LAK on r2SCAN geometries predicts that an In atom (bonded to 6 O; to 5 O without the defect; 3.77 Å from the defect) at an O vacancy holding one H (charge -1; as H on metal; the missing O was bonded to 2 In, 1 Ga and 1 Zn; nearest metals In at 1.6 Å, In at 2.0 Å, Zn at 2.2 Å, Ga at 3.3 Å and Ga at 3.4 Å) in am-InGaZnO4 (remark: such values missed their lab check, which had only other elements; a learned potential made the glass; metals trap two of the electrons, and in HSE06 such forms are almost never as stable as charge +1) has a ¹¹⁵In quadrupolar coupling constant C_Q of 272 MHz.